Computed values

| formula | space group | method | formation energy per atom [eV per atom] |
|---|---|---|---|
| Zr4CoPdAs2 | Pm | DFT (r2SCAN) | -0.89 |